Computed values

## CuPN2 in I-42d
r²SCAN results
electron effective mass: 0.41 electron masses